Simulation summary

At the r2SCAN-D4//ωB97X-D3(BJ) level, gaseous VH(OEt)3⁻ (triplet, anion of: triethoxohydridovanadium) (remark: the singlet is spin-contaminated, so the true gap is probably about twice this) shows a S–T gap E_singlet − E_triplet (without ZPVE) of 0.56 eV.
At the ωB97M-V//ωB97X-D3(BJ) level, gaseous Cu(MeCp)2⁺ (triplet, cation of: bis(methylcyclopentadienyl)copper) (remark: a ground state's spin is unsure) shows a S–T gap E_singlet − E_triplet (without ZPVE) of 0.02 eV.